DFT results

crystal; symmetry; system; theory; remark; E(1+/0) - E_VBM [eV]; E_CBM - E(1+/0) [eV]
monoclinic CuNb₃O₈; P2₁/c, no. 14; F incorporated on the O sublattice (FO), site 4e at 0.15 0.07 0.45; DFT-HSE06; further charges may be stable; 1.29; 0.48